Computed values

1. rhombohedral C5GeSi4 (R3m, rhombohedral), in the unit cell of SnSi4C5: GFN1-xTB (tight binding) calculated band-gap energy 2.45 eV
2. monoclinic hafnium zirconium selenide (Hf3ZrSe8) (P2/m, monoclinic): rev-vdW-DF2 calculated band-gap energy 0.39 eV
3. rhombohedral scandium zinc aluminum oxide (ScZnAlO4) (R3m, rhombohedral): HSE06 calculated band-gap energy 5.10 eV
4. trigonal Hg2Se3Te3Zn4 (P3m1, trigonal), [11-20]–[0001] shear strain: +6.75%: PBE+D3(BJ) (remark: doubtful: so small a gap may close between the k-points) calculated band-gap energy 0.02 eV
5. tetragonal GeNa2S4Sr (I-42m, tetragonal), -3% uniaxial strain parallel to [001]: r2SCAN+D3(BJ) calculated band-gap energy 3.00 eV; vs experimental value: unstrained GeNa2S4Sr (trigonal): band gap = 3.8 eV
6. PtIr3Ge2Si2 (Amm2): r2SCAN+rVV10 calculated band-gap energy 0.00 eV
7. R8 Ge (R-3, rhombohedral), -1.5% biaxial strain parallel to (11-20): PBE calculated band-gap energy 0.00 eV
8. hexagonal scandium indium oxide (ScInO3) (P63/mmc, hexagonal): HSE06 calculated band-gap energy 3.94 eV
9. palladium telluride (PdTe2), two-dimensional (2D) nanosheet, strained -2% along both in-plane axes: r2SCAN calculated band-gap energy 1.45 eV
10. rhombohedral magnesium zinc selenide (MgZnSe2) (R3m, rhombohedral): PBE0@PBE calculated band-gap energy 3.37 eV
11. trigonal CGeSiSn (P3m1, trigonal), +3.6% uniaxial strain parallel to [0001]: PBE+D3(BJ) calculated band-gap energy 0.00 eV
12. WMo2N3 (P-3m1), +3% biaxial strain in the (0001) plane, other dimensions held: optB88-vdW calculated band-gap energy 0.00 eV
13. rhombohedral manganese selenide (MnSe) (R-3m, rhombohedral), -1% biaxial strain parallel to (0001): HSE06 calculated band-gap energy 2.39 eV; vs experimental value: unstrained MnSe (NaCl type, Fm-3m): band gap = 2.5 eV
14. Sr3CaSe4 (Cmmm), -1.6% biaxial strain in the (001) plane: PBEsol calculated band-gap energy 2.00 eV
15. trigonal indium aluminum arsenide (InAlAs2) (P-3m1, trigonal), in the unit cell of GaAlAs2: PBEsol calculated band-gap energy 0.00 eV
16. kyanite (Al2O5Si): HSE06+D4 calculated band-gap energy 7.60 eV; vs experimental value: band gap = 9.4 eV (kyanite, 300 K, normal-incidence specular reflectance)
17. tetragonal rubidium niobium selenide (Rb3NbSe4) (I-42m, tetragonal): HSE06@PBE calculated band-gap energy 3.14 eV
18. monoclinic GeN2OSi (Cm, monoclinic), -2.4% biaxial strain parallel to (100): PBE+D3(BJ) calculated band-gap energy 3.52 eV
19. Cd3MnAs2I2 (P3m1), spins alternating (10-10) planes: HSE06 calculated band-gap energy 0.72 eV
20. Ga3AlN4 (P3m1): GLLB-SC calculated band-gap energy 3.82 eV; vs experimental value: Al0.25Ga0.75N (alloy): optical gap = 4.2 eV (film, nanostructure, 10 K, approximate absorption edge, waveguide layer in GaN quantum dot heterostructure, photoluminescence excitation)
21. tetragonal F2HfO (P4/mmm, tetragonal), at 3 GPa: HSE06 calculated band-gap energy 5.58 eV
22. zinc-blende BiGa, -0.5% uniaxial strain parallel to [110]: PBEsol calculated band-gap energy 0.00 eV
23. orthorhombic BN (Fmm2, orthorhombic), +2.4% uniaxial strain parallel to [100]: LDA (VWN) calculated band-gap energy 3.26 eV; vs experimental value: unstrained BN (hexagonal, P63/mmc): band gap = 5.9 eV
24. tetragonal lead hafnium titanium oxide (Pb2HfTiO6) (P4mm, tetragonal): PBEsol+U calculated band-gap energy 2.43 eV
25. rhombohedral indium gallium antimonide (InGa6Sb7) (R3m, rhombohedral): WC calculated band-gap energy 0.00 eV
26. orthorhombic Al4AsP3 (Amm2, orthorhombic), -1.2% biaxial strain parallel to (001): PBE0@PBE calculated band-gap energy 2.52 eV
27. CSiSnV, two-dimensional (2D) nanosheet: RPBE (remark: not the ground state) calculated band-gap energy 0.00 eV
28. monoclinic barium strontium hafnium oxide (BaSrHf2O6) (Pm, monoclinic), in the unit cell of BaSrTi2O6: PBEsol calculated band-gap energy 3.82 eV
29. trigonal indium aluminum nitride (In2AlN3) (P3m1, trigonal): PBE calculated band-gap energy 0.24 eV
30. tetragonal GeHfO4 (I-4m2, tetragonal): PBEsol calculated band-gap energy 2.98 eV
31. HfTiIr2Si4 (Pm), at 6 GPa: r2SCAN calculated band-gap energy 0.00 eV
32. monoclinic Mg4PdZn intermetallic (C2/m, monoclinic): PBE calculated band-gap energy 0.00 eV